Calculations on a PbZr0.5Ti0.5O3(001) thin-film capacitor (polar tetragonal P4mm phase) with TiC(001) electrodes at zero bias (short circuit) (16 cation planes thick, ending in (Zr,Ti)O2 below and PbO above, ordered alloy, rock-salt TiC strained to fit the film, abrupt single-domain model, polarized away from the top interface, planes counted from the interface that the polarization points away from) with r2SCAN+rVV10 (remark: not checked against measurements; the electrode is strained by up to 7.7%) yield an out-of-plane polar displacement of cations relative to anions in cation layer 13 of 0.40 Å, an out-of-plane polar displacement of cations relative to anions in cation layer 14 of 0.29 Å, an out-of-plane polar displacement of cations relative to anions in cation layer 15 of 0.46 Å and an out-of-plane polar displacement of cations relative to anions in cation layer 16 of 0.17 Å.
Calculations on a KNbO3(001) thin-film capacitor (polar tetragonal P4mm phase) with VN(001) electrodes at zero bias (short circuit) (16 cation planes thick, ending in NbO2 below and KO above, rock-salt VN strained to fit the film, started as one domain, polarized toward the top interface, polarity named as it started, planes counted from the interface that the polarization points away from) with r2SCAN+rVV10 (remark: not checked against measurements; the film split into two opposed domains, so its polarization and field are only means) yield an out-of-plane polar displacement of cations relative to anions in cation layer 13 of -0.19 Å, an out-of-plane polar displacement of cations relative to anions in cation layer 14 of -0.16 Å, an out-of-plane polar displacement of cations relative to anions in cation layer 15 of -0.25 Å and an out-of-plane polar displacement of cations relative to anions in cation layer 16 of -0.48 Å.